m-hafnium dioxide, titanium–barium complex (Ti_{Hf}–Ba_{Hf}), charge -3, spin 1/2, about C1 symmetry, nucleus: O with 3 Hf at 2.00 to 2.18 Å, 2.96 Å from the atom with the most spin; HSE06; ¹⁷O A-tensor eigenvalue of smallest magnitude -3.58 MHz; intermediate-magnitude principal value of the ¹⁷O hyperfine tensor -3.79 MHz; ¹⁷O principal hyperfine coupling constant (largest in magnitude) -7.30 MHz; core-polarization contribution to the ¹⁷O isotropic hyperfine coupling constant 0.58 MHz
α-aluminium oxide, magnesium–chlorine complex (Mg_{Al}–Cl_{O}), charge +1, spin 1/2, about C1 symmetry, nucleus: O with 4 Al at 1.89 to 2.08 Å, 2.37 Å from the atom with the most spin; HSE06 (remark: this charge is never the stable one); ¹⁷O A-tensor eigenvalue of smallest magnitude 7.38 MHz; intermediate-magnitude principal value of the ¹⁷O hyperfine tensor 7.52 MHz; ¹⁷O principal hyperfine coupling constant (largest in magnitude) -119 MHz; core-polarization contribution to the ¹⁷O isotropic hyperfine coupling constant 35.5 MHz
HZO in Pc, no. 7, scandium dopant on a hafnium site, polar orthorhombic phase, Hf and Zr in alternate (001) planes, charge +1, spin 1, about C1 symmetry, nucleus: O with 2 Hf at 2.02 to 2.23 Å and 1 Zr at 2.17 Å, 2.56 Å from the atom with the most spin; HSE06 (remark: a lower, rearranged state exists); ¹⁷O A-tensor eigenvalue of smallest magnitude 0.09 MHz; intermediate-magnitude principal value of the ¹⁷O hyperfine tensor 0.25 MHz; ¹⁷O principal hyperfine coupling constant (largest in magnitude) -23.7 MHz; core-polarization contribution to the ¹⁷O isotropic hyperfine coupling constant 6.71 MHz
m-zirconium oxide, tantalum–hafnium complex (Ta_{Zr}–Hf_{Zr}), charge 0, spin 1/2, about C1 symmetry, nucleus: O with 1 Ta at 2.12 Å, 1 Hf at 2.16 Å and 2 Zr at 2.26 to 2.28 Å, 2.12 Å from the atom with the most spin; HSE06; ¹⁷O A-tensor eigenvalue of smallest magnitude 3.75 MHz; intermediate-magnitude principal value of the ¹⁷O hyperfine tensor -4.17 MHz; ¹⁷O principal hyperfine coupling constant (largest in magnitude) 5.01 MHz; core-polarization contribution to the ¹⁷O isotropic hyperfine coupling constant 0.74 MHz
rutile titania in P42/mnm, no. 136, manganese dopant on a titanium site, charge +1, spin 2, about C1 symmetry, nucleus: O with 1 Mn at 1.89 Å and 2 Ti at 1.92 to 2.05 Å, 1.89 Å from the atom with the most spin, mean of 4 alike; HSE06 (remark: a lower, rearranged state exists); ¹⁷O A-tensor eigenvalue of smallest magnitude -1.24 MHz; intermediate-magnitude principal value of the ¹⁷O hyperfine tensor 5.12 MHz; ¹⁷O principal hyperfine coupling constant (largest in magnitude) -7.04 MHz; core-polarization contribution to the ¹⁷O isotropic hyperfine coupling constant 1.37 MHz
rutile germanium oxide in P42/mnm, no. 136, mercury dopant on a germanium site, charge +1, spin 1/2, about D2h symmetry, nucleus: O with 2 Ge at 1.87 to 1.94 Å and 1 Hg at 2.00 Å, 2.0 Å from the atom with the most spin, mean of 4 alike; HSE06; ¹⁷O A-tensor eigenvalue of smallest magnitude -2.94 MHz; intermediate-magnitude principal value of the ¹⁷O hyperfine tensor -3.23 MHz; ¹⁷O principal hyperfine coupling constant (largest in magnitude) -28.9 MHz; core-polarization contribution to the ¹⁷O isotropic hyperfine coupling constant 6.78 MHz
HfSiO4 in I41/amd, B on Si's site next to F on O's site, charge +1, spin 1/2, about Cs symmetry, nucleus: O with 1 B at 1.35 Å and 2 Hf at 2.19 to 2.31 Å, 2.41 Å from the atom with the most spin, mean of 2 alike; HSE06; ¹⁷O A-tensor eigenvalue of smallest magnitude 8.04 MHz; intermediate-magnitude principal value of the ¹⁷O hyperfine tensor 8.17 MHz; ¹⁷O principal hyperfine coupling constant (largest in magnitude) -29.5 MHz; core-polarization contribution to the ¹⁷O isotropic hyperfine coupling constant 10.4 MHz
hexagonal lanthanum(III) oxide in P-3m1, no. 164, hydrogen–strontium complex (H_{i}–Sr_{La}), charge -1, spin 1/2, about Cs symmetry, nucleus: O with 4 La at 2.34 to 2.45 Å and 1 H at 2.50 Å, 2.5 Å from the atom with the most spin, mean of 3 alike; HSE06 (remark: this charge is never the stable one); ¹⁷O A-tensor eigenvalue of smallest magnitude -1.90 MHz; intermediate-magnitude principal value of the ¹⁷O hyperfine tensor -1.98 MHz; ¹⁷O principal hyperfine coupling constant (largest in magnitude) -27.8 MHz; core-polarization contribution to the ¹⁷O isotropic hyperfine coupling constant 7.31 MHz
alpha-quartz silicon dioxide in P3221, no. 154, lithium–carbon complex (Li_{i}–C_{Si}), charge 0, spin 1/2, about C1 symmetry, nucleus: O with 1 C at 1.35 Å and 1 Si at 1.64 Å, 1.35 Å from the atom with the most spin; HSE06; ¹⁷O A-tensor eigenvalue of smallest magnitude 9.92 MHz; intermediate-magnitude principal value of the ¹⁷O hyperfine tensor 11.0 MHz; ¹⁷O principal hyperfine coupling constant (largest in magnitude) -44.5 MHz; core-polarization contribution to the ¹⁷O isotropic hyperfine coupling constant 13.3 MHz
beta-Ga2O3 in C2/m, Cl on O's site next to Fe on Ga's site, charge +1, spin 5/2, on the O site with 3 Ga at a mean 1.91 Å and the Ga site with 6 O at a mean 2.00 Å, about C1 symmetry, nucleus: O with 3 Ga at 1.88 to 2.09 Å and 1 Fe at 2.06 Å, 2.06 Å from the atom with the most spin; HSE06; ¹⁷O A-tensor eigenvalue of smallest magnitude -7.16 MHz; intermediate-magnitude principal value of the ¹⁷O hyperfine tensor -7.34 MHz; ¹⁷O principal hyperfine coupling constant (largest in magnitude) -16.4 MHz; core-polarization contribution to the ¹⁷O isotropic hyperfine coupling constant 2.42 MHz
C-type yttrium(III) oxide, bismuth dopant on an yttrium site, charge -1, spin 1/2, on the Y site with 6 O at a mean 2.28 Å, about C3 symmetry, nucleus: O with 3 Y at 2.20 to 2.30 Å and 1 Bi at 2.37 Å, 2.37 Å from the atom with the most spin, mean of 3 alike; HSE06 (remark: this charge is never the stable one); ¹⁷O A-tensor eigenvalue of smallest magnitude -15.2 MHz; intermediate-magnitude principal value of the ¹⁷O hyperfine tensor -15.4 MHz; ¹⁷O principal hyperfine coupling constant (largest in magnitude) -35.8 MHz; core-polarization contribution to the ¹⁷O isotropic hyperfine coupling constant 4.90 MHz